Simulation summary

| formula | space group | system | method | remark | result |
|---|---|---|---|---|---|
| GeSi₂ | P3m1, #156 | As_Si (next to 4 Si), site fraction 1/16 | PET-OMat-S (machine-learned potential) | - | substitutional energy 0.3 eV |
| CoMnP | P6̄2m, #189 | - | r2SCAN | doubtful: it includes the strain energy of another functional's geometry | heat of formation -0.6 eV/atom |
| AlCu | - | (001) film, about 13 Å thick (on the ordered crystal's own axes) | r2SCAN | - | DOS within ~0.2 eV of EF 0.227 states/eV per atom |
| Bi₂O₂Se | I4/mmm, #139 | (101) slab, t_film = 3.7 Å | LDA | - | EA 3.7 eV |